r²SCAN+rVV10 gives sulvanite-type copper vanadium telluride a formation energy of -0.3 eV atom⁻¹.